First-principles data

MnCo<sub>2</sub>Al<sub>4</sub> (space group R-3m); LDA+SOC (remark: not the ground state); DOS within ~0.2 eV of E<sub>F</sub> 0.466 states/eV per atom; maximum local spin moment 2.530 μB; largest magnitude of the atomic orbital moment μ<sub>L</sub> 0.028 μB